Calculated properties

N12 run on NiRh3Mg4 in R-3m, No. 166, Ca dopant on a Mg site (Ca_Mg) (next to 3 Ni and 5 Rh), 1 in 16 finished: DOS within ~0.4 eV of EF = 0.602 states/eV per atom